crystal, symmetry, system, method, remark, result
PdSi (palladium monosilicide), "Pnma, no. 62", rearranged defect that replaces one Pd with C, DFT-r2SCAN, not checked against measurements; a lower pair with a displaced host atom isn't counted, "formation energy above that of the most favorable C site, at the Pd-rich extreme where the formation energy of a native defect falls to zero 0.00 eV; formation energy above that of the most favorable C site, at the Si-rich extreme where the formation energy of a native defect falls to zero 0.00 eV; relative formation energy of C (most stable site = 0) at chemical potentials midway between the two limits 0.00 eV"
Al2Ti, Cmmm, "interstitial C next to a vacancy of Al, vacancy on the 4j Al site, with the a axis shorter than b", DFT-r2SCAN, not checked against measurements, "formation energy above that of the most favorable C site, at the Al-rich extreme where the formation energy of a native defect falls to zero 2.24 eV; formation energy above that of the most favorable C site, at the Ti-rich extreme where the formation energy of a native defect falls to zero 1.47 eV; relative formation energy of C (most stable site = 0) at chemical potentials midway between the two limits 1.85 eV"